Formula  Symmetry  Method  ΔH_mix relative to Cd4Hg2SSe5 (Cm) and Cd4Zn2SSe5 (Cm) [meV atom⁻¹]
Hg3ZnCd8S2Se10  P1  GGA-PBE  -0.187